Simulation summary

crystal	space group	case	theory	remark	top zone-centre optical mode [cm-1]
CuAu-ordered copper aluminium diselenide	-	+1.6% [110] uniaxial strain, lateral dimensions fixed	PET-MAD-S 1.6+D3(BJ) (machine-learned potential)	without LO-TO splitting	384
FeCaO2	P4/mmm, no. 123	same cell size and shape as CaCuO2	PBEsol	without LO-TO splitting	571
Al2B5N6P	R3m, no. 160	-	PET-OMat-S (machine-learned potential)	without LO-TO splitting	1167
AgPdNb4	Cmmm, no. 65	same cell size and shape as Zr4PdAg	PBEsol	without LO-TO splitting	116
Bi2Au3KRb2	R-3m, no. 166	pressure: 2 GPa	HSE06	without LO-TO splitting	164
Al7As2Sb5	R3m	-	PBEsol	without LO-TO splitting	359
AgTi	Pmma, no. 51	-	PBEsol	without LO-TO splitting	232
NiAs-type niobium monosulfide	-	+2% [1-100] uniaxial strain, lateral dimensions fixed	PBEsol	without LO-TO splitting	385
LiC2O2	C2/m, no. 12	-	MACE-MPA-0 (machine-learned potential)	without LO-TO splitting	1728
AuPtRhSc	Pmmm, no. 47	-	HISS	without LO-TO splitting	230
Mg2SrTeO6	R-3, no. 148	pressure: 7.5 GPa	r2SCAN+D4	without LO-TO splitting	801
In2AlGaP2Sb2	Cm	-0.8% biaxial strain in the (010) plane	HSE06	without LO-TO splitting	370
IrZrLiGe	F-43m, no. 216	-	PET-MAD-S 1.6 (machine-learned potential)	without LO-TO splitting	360
Hf3WSe8	P-6m2, no. 187	-	r2SCAN+rVV10	without LO-TO splitting	269
TaGaP	P4/nmm	-	r2SCAN	without LO-TO splitting	332
HfSnS2Se2	Cm	-3% uniaxial strain along [001]	rVV10	without LO-TO splitting	302
TaGe2	I4/mmm	-	HISS+SOC	without LO-TO splitting	235
SnRb2Cl2I4	C2/m, no. 12	-	PBEsol	without LO-TO splitting	265
Ga2TeSe	R-3m, no. 166	-	BEEF-vdW	without LO-TO splitting	151
AuLu3O6	P-1, no. 2	same cell size and shape as Lu3CuO6	HSE06	without LO-TO splitting	727
TiV2SiC4	P3m1, no. 156	uniaxial strain ε = +0.75% along [0001]	PBEsol	without LO-TO splitting	742
rocksaline MoMgN2	-	under biaxial strain of +4.5% in the (10-10) plane	PBEsol	without LO-TO splitting	721
PbRaSe2	R-3m, no. 166	-	r2SCAN	without LO-TO splitting	140
TaLaBa2O6	R-3, no. 148	under biaxial strain of +2.4% in the (10-10) plane	MACE-MPA-0 (machine-learned potential)	without LO-TO splitting	722
SnY2S	R-3m, no. 166	-	HSE06	without LO-TO splitting	309
Nb3TaMo4	P4/mmm	-	r2SCAN	without LO-TO splitting	259
Ni2CdSi2	I4/mmm, no. 139	-	PET-OMat-S (machine-learned potential)	without LO-TO splitting	466
Al2GaPAs2	I-4m2, no. 119	uniaxial strain ε = +2% along [001]	PBEsol	without LO-TO splitting	413
Ag4InSn3Sb4	Pm	-	PET-OMat-S (machine-learned potential)	without LO-TO splitting	146
Sc2SbAsO6	R3m, no. 160	+1.6% (10-10) biaxial strain, out-of-plane dimension fixed	r2SCAN	without LO-TO splitting	741
strontium selenide	R3m, no. 160	-	r2SCAN	without LO-TO splitting	176
AlBi3S6	R3m, no. 160	-	rVV10	without LO-TO splitting	326